Calculated properties

Formula	Symmetry	Case	Method	Remark	Result
product complex of the gas-phase ligand exchange Cu(P(CH3)3)(acac) + Al(CH3)3 → Cu(P(CH3)3)(CH3) + Al(acac)(CH3)2	-	singlet; acac: acetylacetonate	ωB97X-D3(BJ)	-	entropy relative to the separated reactants at 298 K and 1 bar -194.7 J/(mol K); q_Hirshfeld (first reactant fragment) 0.38 e
clean TiN(100) surface	-	ordered monolayer of the alcohol C8H18O (R-OH → RO* + ½ H2, R = octyl), 2-molecule cell, 3.2 molecules/nm²	r2SCAN+rVV10 on rev-vdW-DF2 geometries	not checked against measurements	per-molecule reaction energy ΔEr (from the uncoated surface and gaseous reactant, ΔEr < 0 favorable) -2.01 eV; bare-substrate work function 2.79 eV
amorphous form of In2O3	-	In atom (bonded to 5 O; 3.22 Å from the defect) at interstitial H (charge -1; as H on metal; nearest metals In at 1.7 Å, In at 3.1 Å, In at 3.1 Å, In at 3.2 Å and In at 3.5 Å)	HSE06 on r2SCAN geometries	such values missed their lab check, which had only other elements; a learned potential made the glass; usually not the lowest form at this charge; includes a lasting rearrangement of the glass	¹¹⁵In C_Q 382 MHz
monoclinic ZrO2	P2_1/c, #14	Ti(Zr)-O(i), charge -2, atom: O with 3 Zr at 2.07 to 2.20 Å and 5 O at 2.38 to 2.63 Å, part of the defect	DFT-r2SCAN	-	O Bader charge q (ground state) -1.27 e
V2N	P-31m, #162	Sn(N), most stable of the symmetry-inequivalent sites	optB86b-vdW on r2SCAN geometries	not checked against measurements	Sn impurity formation energy, referenced to bulk Sn and N2 9.12 eV
WC	P-6m2, #187	In(C), chemical potentials bounded by the elemental phases or spontaneous vacancy formation, competing compounds not considered	DFT-r2SCAN	not checked against measurements	In impurity formation energy in the W-rich limit, referenced to bulk In 10.63 eV; In impurity formation energy in the C-rich limit, referenced to bulk In 11.09 eV
AlN	-	Ga(Al)-S(N), charge 0, spin 1/2, about Cs symmetry, nucleus: N with 3 Al at 1.85 to 1.89 Å and 1 Ga at 1.96 Å, 1.96 Å from the atom with the most spin, mean of 2 alike	DD-PBE0 on HSE06 geometries	-	¹⁴N Fermi contact hyperfine constant 48.7 MHz; ¹⁴N anisotropic hyperfine constant b (A∥ = a + 2b) 3.97 MHz; ¹⁴N NQCC 0.95 MHz; Voronoi atomic spin population ρ 0.091 electrons
a-In–Ga–Zn–O with cation ratio In:Ga:Zn = 3:2:1	-	O atom (bonded to 2 In and 1 Ga; 3.23 Å from the defect) at interstitial H (charge +1; as a hydroxyl; nearest metals In at 2.5 Å, Zn at 2.5 Å, Zn at 2.8 Å, In at 2.9 Å and In at 3.0 Å)	LAK on r2SCAN geometries	such values missed their lab check; a learned potential made the glass	oxygen-17 quadrupolar coupling C_Q 4.32 MHz